First-principles data

Crystal, Symmetry, Functional, Mixing enthalpy with respect to C2/m Ba3Mg2As4 and C2/m Sr3Mg2As4 [meV per atom]
BaSr2Mg2As4, C2/m, DFT-r2SCAN, 21.84